ZrNb2 (Fmmm), (010) surface, 14.8 Å film by PW91 → work function 4.32 eV
CdCuSe2 (11-20) surface (R3m), 4.0 Å thin film by PBE → work function 5.62 eV